DFT results

* HfO2 (Pca21), interstitial Ar: HSE (remark: the carriers may be the host's own; a lower state may be missing; a charge may not be stable; the host's gap may be too narrow; the guest may have taken a host atom's site; this method missed its lab check) transition level above valence band (+4/+2) 0.56 eV, transition level below conduction band (+4/+2) 5.51 eV